[MEAM (force field)] CoCu2 in Fm-3m: lowest zone-centre optic mode frequency (negative when imaginary) = 226.1 1/cm
[revPBE] WO3 in P-42_1m, no. 113: calculated largest spacing between adjacent energy levels near the Fermi level = 1.205 eV, calculated energy separation between the highest filled and lowest empty states = 1.205 eV [measured: WO3 (P21/c): band gap = 2.7 eV]